According to DFT-HSE06, tetragonal Sc₂ZrN₃ (I4/mmm, no. 139) has a lowest zone-centre optic mode frequency (negative when imaginary) of 211.3 cm^-1.
At the PET-OMat-S (machine-learned potential) level, Li3Ga (Fm-3m) (-2.4% biaxial strain in the (110) plane) shows a cell volume per atom of 15.4 Å³/atom.
According to MS1, CsC2O2 (C2/m) (+2.4% uniaxial strain along [010]) (remark: doubtful: it relaxed to a cell whose proportions differ from the given one's by over 8%) has a cell volume per atom of 20.1 Å³/atom.
At the DFT-PBEsol level, rhombohedral Rb₃LuCl₆ (R3̄, no. 148) shows a cell volume per atom of 33.8 Å³/atom.
At the PET-OMAD-S (machine-learned potential) level, tetragonal Sc₂PdRh (P4/mmm, no. 123) shows a ΔE_f of -0.96 eV/atom.
At the DFT-HSE06 level, monoclinic Cd₇Sn₃ (C2/m, no. 12) shows a D(E) averaged from about 0.2 eV below to about 0.2 eV above E_F of 0.328 states/eV per atom.
According to DFT-PBEsol, hexagonal LiCuS (P6₃/mmc, no. 194) has a cell volume per atom of 14.4 Å³/atom.
According to M06, rhombohedral RbZn₄P₃ (R3̄m, no. 166) (using the KZn₄P₃ cell parameters) has a theoretical minimum direct energy gap of 1.867 eV.
According to DFT-r2SCAN, CaTiF6 (Fm-3m) has a ΔE_f of -3.92 eV/atom.
At the MACE-MPA-0 (machine-learned potential) level, Nb6C2ON3 (Cm) (remark: doubtful: it relaxed to a cell whose proportions differ from the given one's by over 8%) shows a G_H of 72.06 GPa, a Hill-averaged Young's modulus of 197.7 GPa, a highest Γ-point phonon frequency of the simulation cell of 571.4 cm^-1, a mixing enthalpy with respect to Amm2 Nb₃CN₂ and Amm2 Nb₃CO₂ of 43.97 meV/atom, a ν_VRH of 0.371 and a longitudinal sound speed in the polycrystalline material of 6.852 km s⁻¹.
According to r2SCAN+D3(BJ), RbBaSrO6Br (R3m) has a cell volume per atom of 16.9 Å³/atom.
According to optB88-vdW, SrCa2Te2Se (C2/m) (remark: doubtful) has an average electron effective mass of 0.37 mₑ.
According to rVV10, trigonal ordered W₀.₂₅Mo₀.₇₅S₀.₂₅Se₁.₇₅ (P3m1, no. 156) has a cell volume per atom of 21.0 Å³/atom.
At the SevenNet-l3i5 (machine-learned potential) level, orthorhombic TaV₃N₄ (Cmm2, no. 35) shows a ΔE_f of -1.10 eV/atom.
According to DFT-HSE06, In2AlNAs2 (I-4m2) (+1% biaxial strain in the (001) plane) has a theoretical energy gap of 0.19 eV.
According to DFT-PBEsol, monoclinic ordered BaLaAgSe₀.₅S₂.₅ (Cm, no. 8) (using the Sr₂La₂Ag₂SeS₅ cell parameters) (remark: doubtful) has a static dielectric constant of 15.5.